Computed values

PBEsol ΔSCF on r²SCAN+rVV10 geometries gives a surface Ir atom (bonded to O and 9 Ir, and to C of the adsorbate; 1.1 Å below the adsorbate-free surface's top heavy atom; one of 2 alike) beside intact adsorbed CH2 on Ir(111), with a quarter layer of O in fcc hollows (2×2) (coverage 0.98 per nm²) (remark: partly dissociated, with a bond stretched by over 18%; at best metastable, as a reacted form is lower) an Ir 4f7/2 BE (vs. E$_{F}$, one-point calibration to experiment) of 60.97 eV and a binding energy offset of the iridium 4f7/2 photoemission peak from the substrate's own peak of 0.17 eV.